Computed values

When an O atom (bonded to 2 Ga and 1 Zn; 3.32 Å from the defect) at an O vacancy (charge +2; the missing O was bonded to 2 In and 1 Zn; nearest metals In at 2.0 Å, In at 2.1 Å, Zn at 2.3 Å, Ga at 3.1 Å and Zn at 3.2 Å) in low-density amorphous InGaZnO4 (5.24 g/cm³) is calculated with r2SCAN (remark: such values missed their lab check; a learned potential made the glass; includes a lasting rearrangement of the glass), the ¹⁷O quadrupole coupling C_Q (eQV_zz/h) is 4.84 MHz and the quadrupole asymmetry parameter η is 0.80.